At the DD-PBE0 on HSE06 geometries level, a Rh-on-Ga substitution (RhGa) in monoclinic gallia (charge +2, spin 1, on the Ga site with 6 O at a mean 2.00 Å, about Cs symmetry, nucleus: Ga with 6 O at 1.91 to 2.10 Å, 3.12 Å from the atom with the most spin, mean of 2 alike) (remark: the isotropic part lacks core polarization) shows a gallium-69 contact hyperfine constant of -11.3 MHz and an axial hyperfine coupling constant b of ⁶⁹Ga (with A∥ = a + 2b) of 0.34 MHz.